Simulation summary

At the HSE06 level, Ta2V4N3 (space group C2/m) shows a bulk modulus K of 301 GPa.

According to HSE06, Cr3W5 (space group Im-3m) has a bulk modulus K of 311 GPa.

According to SevenNet-l3i5 (machine-learned potential), TaCo2Cu (space group P4/mmm) has a bulk modulus K of 216 GPa.

At the PET-MAD-S 1.6 (machine-learned potential) level, Nb2W3Mo4 (space group P-3m1) shows a bulk modulus K of 188 GPa.

At the PBEsol level, Hf2Zr2CN3 (space group P4/mmm) shows a bulk modulus K of 270 GPa.

At the PBEsol level, La2CuNi2 (space group Immm) shows a bulk modulus K of 85 GPa.

At the PET-OMAD-S (machine-learned potential) level, KLaTe2 (space group R-3m) shows a bulk modulus K of 25 GPa.

According to HSE06, SrIrAl4Si2 (space group P4/mmm) has a bulk modulus K of 100 GPa.

According to PET-OMat-S (machine-learned potential), Sc4InN5 (space group I4/m) has a bulk modulus K of 183 GPa.

According to PBEsol, Ir2CuAl (space group P4/mmm) has a bulk modulus K of 257 GPa.

According to PBEsol, Cd5SeTe4 (space group I-4m2) has a bulk modulus K of 43 GPa.

At the HSE06 level, YMgLa2 (space group Fm-3m) shows a bulk modulus K of 34 GPa.

According to SevenNet-l3i5 (machine-learned potential), RbMgZnBO3Br2 (space group R3) has a bulk modulus K of 23 GPa.

At the PBEsol level, ZrAuGa (space group F-43m) shows a bulk modulus K of 131 GPa.

According to PBEsol, CsHgInCl6 (space group P312) has a bulk modulus K of 16 GPa.

At the r²SCAN level, AlNbO4 (space group P2/c) shows a bulk modulus K of 221 GPa.

According to PET-MAD-S 1.6 (machine-learned potential), Fr2K3I2Br3 (space group C2/m) has a bulk modulus K of 9 GPa.

According to PBEsol, MgLaAu2Zn2 (space group P-3m1) has a bulk modulus K of 86 GPa.

According to PET-OMAD-S (machine-learned potential), MgBeGe2As4 (space group I-4) has a bulk modulus K of 61 GPa.

According to PET-MAD-S 1.6 (machine-learned potential), LaSi2Al2 (space group I4/mmm) has a bulk modulus K of 86 GPa.

According to PBEsol, RuAl7 (space group Cmmm) has a bulk modulus K of 116 GPa.

At the PET-OMat-S (machine-learned potential) level, CaZn2P (space group Cm) shows a bulk modulus K of 54 GPa.

According to BEEF-vdW, MgCd4Se5 (space group I-4m2) has a bulk modulus K of 42 GPa.

At the PBEsol level, KIn2ClBr2 (space group I4/mmm) shows a bulk modulus K of 20 GPa.

According to PET-OMat-S (machine-learned potential), Ta6AgAu3 (space group Amm2) has a bulk modulus K of 178 GPa.

At the PET-MAD-S 1.6 (machine-learned potential) level, Ba6S5Te (space group C2/m) shows a bulk modulus K of 42 GPa.

At the PBEsol level, NiIr3 (space group Pm-3m) shows a bulk modulus K of 338 GPa.

According to PBEsol, Sb6WO12 (space group R-3) has a bulk modulus K of 33 GPa.

According to SevenNet-0 (machine-learned potential), MgZnHg2O4 (space group P-1) has a bulk modulus K of 78 GPa.

At the PBEsol level, Ti4AlAg3 (space group I4/mmm) shows a bulk modulus K of 127 GPa.

According to PBEsol, MnAu5 (space group Cmmm) has a bulk modulus K of 163 GPa.

According to MACE-MPA-0 (machine-learned potential), Rh6CuNiAl4 (space group I4/mmm) has a bulk modulus K of 194 GPa.